Computed values

hybrid DFT (HSE06) gives Ga7N3Sb2As2 (P1) an energy of mixing from Ga7N3As4 and Ga7N3Sb4 in the R3 structure of 18.48 meV/atom.

DFT (r2SCAN) predicts that SrNiZnGa (R3m) (on the lattice of SrAgZnGa) (remark: without LO-TO splitting) has a highest zone-center phonon frequency of 171 cm-1.

WC gives the Au-Mg-Bi compound AuMgBi (F-43m) (external pressure of 3 GPa) a density of states within about 0.2 eV of the Fermi level of 0.235 states/eV per atom and a mean Fermi velocity of 8.664 10⁵ m/s.

DFT (LDA) predicts that the Ta-V-Pt compound TaVPt$_{2}$ (P4/mmm) (remark: doubtful: it includes the strain energy of another functional's geometry) has an energy of mixing from VPt and TaPt in the P4/mmm structure of -7.426 meV/atom.

GW (G₀W₀@HSE06) gives Ba$_{3}$In$_{4}$O$_{9}$ (barium indium oxide) (R-3) a theoretical band gap of 3.40 eV.

LC-ωPBE predicts that lead disulfide (PbS$_{2}$) (Pnnm) (fixed PbSe$_{2}$ cell) has a theoretical smallest direct gap of 6.033 eV.

DFT (r2SCAN) predicts that the W-Ru-In compound WRu$_{3}$In$_{2}$ (P4/mmm) has a volume of 15.9 Å³/atom.

DFT-PBEsol gives ruthenium tetraphosphide (RuP$_{4}$) (P2$_{1}$/c) (fixed CdP$_{4}$ cell) (remark: without LO-TO splitting) a highest zone-center phonon frequency of 371 cm-1.